amorphous InGaZnO4 (cooled at 3 K/ps), H on metal at an O vacancy holding two H (charge 0); r²SCAN (remark: such values missed their lab check, which had only other elements; a learned potential made the glass; some sites include a lasting rearrangement of the glass); ²H nuclear quadrupole coupling constant C_Q (mean absolute value, 16 sites): 0.061 MHz; ²H nuclear quadrupole coupling constant C_Q (absolute value, minimum over 16 sites): 0.040 MHz; ²H nuclear quadrupole coupling constant C_Q (absolute value, maximum over 16 sites): 0.085 MHz; SD (1σ) of abs(C_Q) for ²H over 16 sites: 0.012 MHz; ⟨abs(C_Q)⟩ of ²H over 3 sites bonded to 1 In: 0.055 MHz; average absolute quadrupolar coupling constant C_Q of H-2, 3 sites bonded to 1 In and 1 Zn: 0.060 MHz